Calculated properties

At the revTPSS level, the (0001) surface of Rh2O3 in R-3c (7.0 Å film) (remark: doubtful: it includes the strain energy of another functional's geometry) shows a surface energy per unit area of 1.54 J/m².